Simulation summary

r²SCAN+SOC gives a gold substitutional on copper (AuCu) (site 1 of 2) in Cu6ZnGa [P-6m2] (1 in 18) a substitution energy of 0.0 eV.

PET-OMat-S (machine-learned potential) predicts that a nickel substitutional on copper (NiCu) in chalcopyrite copper indium telluride (1 in 10) has a substitution energy of 0.4 eV.

MS1 gives a niobium substitutional on aluminum (NbAl) in delafossite silver aluminate [R-3m] (1 in 13) (remark: doubtful: it includes the strain energy of another functional's geometry) a substitution energy of 3.5 eV.

HSE06 gives N substituting for P (site 3 of 4) in InGa7P8 [Amm2] (1 in 16) (remark: doubtful: it includes the strain energy of another functional's geometry) a substitution energy of 1.5 eV.

PBEsol gives La substituting for Sr (site 1 of 2) in Sr2CuO2ClBr [I4mm] (1 in 10) a substitution energy of -1.6 eV.

MACE-MPA-0 (machine-learned potential) predicts that an aluminum substitutional on germanium (AlGe) in stannite copper zinc germanium selenide [I-42m] (1 in 4) has a substitution energy of -1.5 eV.

r²SCAN predicts that an indium substitutional on tin (InSn) (site 2 of 3) in Sn3GeS3Se5 [P3m1] (1 in 12) (remark: doubtful: it includes the strain energy of another functional's geometry) has a substitution energy of 0.3 eV.

PBEsol predicts that a silver substitutional on titanium (AgTi) in L12 TiPt3 [Pm-3m] (1 in 8) (remark: doubtful) has a substitution energy of 2.4 eV.